Computed values

Formula & Space group & System & Method & Remark & Result \\
\hline
Mg₂VO₃ & C2/m & - & DFT-r2SCAN & - & theoretical energy gap 1.67 eV \\
CdNi2F9 & P3 & - & r²SCAN+U & - & magnetic moment 0.25 μB per atom \\
VTeSe & P3m1 & double counting: fixed, kelvin: 600 & PBEsol+DMFT at 600 K with a fixed double counting, paramagnetic & - & paramagnetic DMFT band gap 0.0 eV; effective mass enhancement from dynamical mean-field theory 2.1; linear specific-heat coefficient γ (DMFT, per f.u.) 22.8 mJ/(mol K²); largest persistent on-site moment along one axis in the paramagnetic DMFT solution 1.1 Bohr magnetons; largest instantaneous local magnetic moment along one axis from DMFT 2.11 Bohr magnetons \\
NpCm₂Si₂ & P4/mbm & - & DFT-r2SCAN & - & largest local moment 7.07 Bohr magnetons; μ_0M_s 1.92 T; abs((N_↑ − N_↓)/(N_↑ + N_↓)) at EF 65 %; energy gain of the FM state over the most stable alternative spin configuration 10 meV per magnetic atom \\
GdTa3C4 & R-3m & - & DFT-r2SCAN & - & theoretical energy gap 0.00 eV \\
Li2FeF4 & P21/c & - & r²SCAN+U & - & formation energy per atom -2.86 eV atom⁻¹ \\
CaTl₂Pb₂ & Cmmm & - & r²SCAN+rVV10 & - & exothermicity of the N₂ uptake reaction 1.79 eV per molecule \\
Er₃Pd₂Al₃Ge & P-62m & - & DFT-PBE & 4f moments left out & magnetic moment 0.00 μB per atom \\
TaNiSi & Pnma & no spin & DFT-r2SCAN & - & theoretical energy gap 0.00 eV \\
rhenium(IV) fluoride & I4/m & - & DFT-r2SCAN & - & V/N 13.6 Å3/atom \\
AlThTaO₆ & Cm & - & DFT-r2SCAN & - & V/N 13.0 Å3/atom \\
Ba₄PdH₂F₆ & I4/mmm & - & DFT-HSE06 & - & theoretical energy gap 1.84 eV \\